Calculated properties

wurtzite HgTe (space group P6₃mc)
functional: r2SCAN+rVV10
bulk modulus: 43 GPa
experiment: HgTe (zincblende, F-43m): bulk modulus = 42.3 GPa

cubic Sc₈Bi₇Se (space group Fm-3m)
functional: DFT-r2SCAN
bulk modulus: 65 GPa

cubic Fe₄Co₄GaAl₄Si₃ (space group P-43m)
functional: DFT-r2SCAN
bulk modulus: 230 GPa

hexagonal Ga₂Al₇As₉ (space group P6₃cm)
functional: r2SCAN+rVV10
bulk modulus: 77 GPa

rhombohedral HfGeSe₃ (space group R3m)
functional: r2SCAN+rVV10
bulk modulus: 28 GPa

rhombohedral Pb₄MgS₅ (space group R-3m)
functional: r2SCAN+rVV10
bulk modulus: 64 GPa

SrCaO2 (space group P4/mmm)
functional: DFT-r2SCAN
bulk modulus: 103 GPa

tetragonal MgInSe₂ (space group P4/mmm)
functional: DFT-r2SCAN
bulk modulus: 62 GPa

tetragonal AgCuHgGeSe₄ (space group I-4)
functional: r2SCAN+rVV10
bulk modulus: 61 GPa

rhombohedral Li₂MgSe₂ (space group R3m)
functional: r2SCAN+rVV10
bulk modulus: 36 GPa

monoclinic CuMo₂O₇ (space group C2)
functional: DFT-r2SCAN
bulk modulus: 82 GPa

monoclinic La₁₆As₂O₁₆Te₃Se₂ (space group C2/m)
functional: r2SCAN+rVV10
bulk modulus: 68 GPa

monoclinic Cu₃NiO₄ (space group C2/m)
functional: r2SCAN+U
bulk modulus: 168 GPa

monoclinic Sr₃YO₄ (space group P2/c)
functional: r2SCAN+rVV10
bulk modulus: 111 GPa

Gd2CuTiO6 (space group P21/m)
functional: r2SCAN+U
bulk modulus: 172 GPa

hexagonal Li₃Mo₂N₄ (space group P-6m2)
functional: DFT-r2SCAN
bulk modulus: 146 GPa

hexagonal ScS (space group P6₃/mmc)
functional: DFT-r2SCAN
bulk modulus: 104 GPa

ZnBe3Se4 (space group I-42m)
functional: r2SCAN+rVV10
bulk modulus: 78 GPa

monoclinic MnVO₄ (space group C2/m)
functional: r2SCAN+U
bulk modulus: 104 GPa

rhombohedral MgScGaTiO₆ (space group R3)
functional: DFT-r2SCAN
bulk modulus: 193 GPa

rhombohedral PbCdF₆ (space group R-3)
functional: DFT-r2SCAN
bulk modulus: 19 GPa

tetragonal Ba₃Nb₂O₇ (space group I4/mmm)
functional: DFT-r2SCAN
bulk modulus: 142 GPa

rhombohedral Ba₃CeRuO₆ (space group R-3c)
functional: DFT-r2SCAN
bulk modulus: 107 GPa

monoclinic TlInS₂ (space group C2/c)
functional: r2SCAN+rVV10
bulk modulus: 25 GPa

NiPtRh2O6 (space group R3)
functional: r2SCAN+U
bulk modulus: 230 GPa

tetragonal SmNi₂Si₂ (space group I4/mmm)
functional: DFT-PBEsol
bulk modulus: 145 GPa

orthorhombic ZrIBr (space group Pnnm)
functional: DFT-r2SCAN
bulk modulus: 21 GPa

NbWGeSi3 (space group P4mm)
functional: DFT-r2SCAN
bulk modulus: 196 GPa

Mg2CrNb2O8 (space group P21/c)
functional: r2SCAN+U
bulk modulus: 112 GPa

monoclinic Nb₅TcNi₂B₆ (space group Cm)
functional: DFT-r2SCAN
bulk modulus: 277 GPa

Y3As2Se (space group Immm)
functional: DFT-r2SCAN
bulk modulus: 83 GPa

SrCdO2 (space group P3m1)
functional: DFT-r2SCAN
bulk modulus: 90 GPa